Q: What does PBEsol give for monoclinic O6 Si2 Sn1 (space group No. 15)?
A: The static dielectric constant κ is 7.1.